When ZnSnS3 in P3m1 (relaxed from the Cm phase) is calculated with PBE+D3(BJ), the energy relative to the P3m1 phase is 0.00 meV atom⁻¹.